Computed values

β-Ga2O3 (C2/m) with Ge on 8.33% of the Ga sites (3.2×10²¹ cm⁻³), periodic array of neutral dopants, site beside 4 O, at the undoped r2SCAN lattice, site symmetry m, no spin-orbit coupling; TASK on r2SCAN geometries (remark: the same calculation in HSE06 missed its lab check; another form is close in energy, and other methods may prefer it); optical (conductivity) effective mass of electrons in the a direction (undoped host, RBA, same carrier density): 0.648 m_0; b-axis optical mass m*<sub>opt</sub> (undoped host, rigid bands, same electron concentration): 0.576 m_0; m<sub>opt</sub> along c* of the pristine host under rigid-band electron doping to the same carrier concentration: 0.571 m_0
β-Ga<sub>2</sub>O<sub>3</sub>:Zr (C2/m) with [Zr] = 3.2×10²¹ cm⁻³ (8.33% of the Ga sites), periodic supercell, dopant charge state q = 0, site next to 6 O, undoped r2SCAN cell parameters, SOC not included; r2SCAN (remark: the same calculation in HSE06 missed its lab check); optical (conductivity) effective mass of electrons in the a direction (undoped host, RBA, same carrier density): 0.625 m_0; b-axis optical mass m*<sub>opt</sub> (undoped host, rigid bands, same electron concentration): 0.583 m_0; m<sub>opt</sub> along c* of the pristine host under rigid-band electron doping to the same carrier concentration: 0.574 m_0